First-principles data

Calculations on NaLiTeO4 in I-4 (+2.4% uniaxial strain along [110]) with GW (G0W0@HSE06) yield a theoretical VBM–CBM gap of 6.9 eV.